clean (0001) facet of Ru, RuO4 adsorbed on a full inhibitor layer of butylamine (bound by BuNH2 → C4H10N* + ½ H2; 2.5 per nm²), less one molecule per cell,, 1.57 nm² supercell by optB88-vdW//r2SCAN+rVV10 (remark: not checked against measurements; a better pose may have been missed; the adsorbed precursor has a lower state, perhaps behind a barrier) => molecular adsorption energy (negative if bound) -4.36 eV
amorphous Al2O3 with 7.2 OH per nm², MoO2Br2 adsorbed on a full inhibitor layer of bis(dimethylamino)dimethylsilane (bound by SiMe2(NMe2)2 + H* → SiC4H12N* + C2H7N; 1.8 per nm²), less one molecule per cell,, 1.11 nm² cell by optB88-vdW//r2SCAN+rVV10 (remark: not checked against measurements; includes a rearrangement of the surface; one patch of a glass that a learned potential made; the slab has a lower form) => molecular adsorption energy (negative if bound) -1.48 eV
amorphous SiO2 with 4.1×10¹⁴ OH/cm², H2O adsorbed on a full inhibitor layer of benzotriazole (bound by benzotriazole + OH* → C6H4N3* + H2O; 2.1 per nm²), 1.45 nm² supercell by r2SCAN+rVV10 (remark: this method missed its lab check on layers' densities and losses; one patch of a glass that a learned potential made; the slab has a lower form) => molecular adsorption energy (negative if bound) -0.72 eV
bare Mo(110), Mo(CO)6 adsorbed on a full inhibitor layer of butanal (bound by butanal → C4H7O* + ½ H2; 5.9 per nm²), less one molecule per cell,, 1.54 nm² cell by optB88-vdW//r2SCAN+rVV10 (remark: not checked against measurements) => molecular adsorption energy (negative if bound) -0.55 eV
clean TiN(100), H2O adsorbed on a full inhibitor layer of pyridine (bound by pyridine → C5H4N* + ½ H2; 4.5 per nm²), 1.78 nm² supercell by RPBE//r2SCAN+rVV10 (remark: r2SCAN+rVV10 missed its lab check on layers' densities and losses) => molecular adsorption energy (negative if bound) -0.06 eV
amorphous HfO2 with 6.7×10¹⁴ OH/cm², tetrakis(dimethylamido)hafnium adsorbed on a full inhibitor layer of 1,3-dimethylimidazol-2-ylidene (bound by IMe + H* → C5H9N2*; 0.8 per nm²), 1.19 nm² supercell by rev-vdW-DF2//r2SCAN+rVV10 (remark: not checked against measurements; crowded by its periodic images; one patch of a glass that a learned potential made) => molecular adsorption energy (negative if bound) -1.68 eV
Cu2O(100) slab with 5.6 bridge-bonded OH per nm² (native Cu oxide model), tetrakis(dimethylamido)hafnium adsorbed on a full inhibitor layer of bis(dimethylamino)dimethylsilane (bound by SiMe2(NMe2)2 + H* → SiC4H12N* + C2H7N; 1.4 per nm²), less one molecule per cell,, 1.43 nm² supercell by optB88-vdW//r2SCAN+rVV10 (remark: not checked against measurements) => molecular adsorption energy (negative if bound) -1.60 eV
clean RuO2(110), H2 adsorbed, 1.18 nm² supercell by r2SCAN+rVV10 (remark: r2SCAN+rVV10's magnetism here may be an artefact) => molecular adsorption energy (negative if bound) -0.49 eV
clean (111) facet of Cu, trimethoxy(phenyl)silane adsorbed, 1.48 nm² supercell by RPBE//r2SCAN+rVV10 (remark: not checked against measurements) => molecular adsorption energy (negative if bound) 1.74 eV
a-WO3 with 4.1 OH/nm² (W native oxide model), tetrakis(dimethylamido)hafnium adsorbed on a full inhibitor layer of bis(dimethylamino)dimethylsilane (bound by SiMe2(NMe2)2 + 2 H* → SiC4H13N* + C2H7N; 2.0 per nm²), less one molecule per cell,, 1.46 nm² supercell by optB88-vdW//r2SCAN+rVV10 (remark: not checked against measurements; one patch of a glass that a learned potential made) => molecular adsorption energy (negative if bound) -1.21 eV
clean (110) facet of W, MoOCl4 adsorbed on a full inhibitor layer of aniline (bound by aniline → C6H6N* + ½ H2; 2.0 per nm²), 1.48 nm² supercell by r2SCAN+rVV10 (remark: not checked against measurements) => molecular adsorption energy (negative if bound) -5.72 eV
amorphous TiO2 with 4.1×10¹⁴ OH/cm², H2O adsorbed on a full inhibitor layer of trimethoxy(propyl)silane (bound by Si(nPr)(OMe)3 + H* → SiC5H13O2* + CH4O; 2.0 per nm²), 1.46 nm² supercell by rev-vdW-DF2//r2SCAN+rVV10 (remark: r2SCAN+rVV10 missed its lab check on layers' densities and losses; one patch of a glass that a learned potential made; the reference surface relaxed to a lower form) => molecular adsorption energy (negative if bound) -0.75 eV
Si(100)-(2×1), with one Cl on each dimer atom, GeCl4 adsorbed, 1.18 nm² cell by HSE06-D3(BJ)//r2SCAN+rVV10 (remark: not checked against measurements) => molecular adsorption energy (negative if bound) -0.37 eV
amorphous Si3N4 with 4.3 NH2 and 4.3 NH per nm², MoO2Cl2 adsorbed on a full inhibitor layer of butyltrihydroxysilane (bound by Si(nBu)(OH)3 + NH2* → SiC4H11O3* + NH3; 3.4 per nm²), 1.16 nm² cell by rev-vdW-DF2//r2SCAN+rVV10 (remark: not checked against measurements; one patch of a glass that a learned potential made; the slab has a lower form) => molecular adsorption energy (negative if bound) -0.32 eV
clean (0001) facet of Co, HfCl4 adsorbed on a full inhibitor layer of butanethiol (bound by BuSH → C4H9S* + ½ H2; 6.1 per nm²), less one molecule per cell,, 1.47 nm² supercell by optB88-vdW//r2SCAN+rVV10 (remark: not checked against measurements) => molecular adsorption energy (negative if bound) -0.59 eV
amorphous Ta2O5 with 4.7 OH per nm², Hf(NO3)4 adsorbed, 1.27 nm² cell by r2SCAN+rVV10 (remark: not checked against measurements; one patch of a glass that a learned potential made; the slab has a lower form) => molecular adsorption energy (negative if bound) -2.49 eV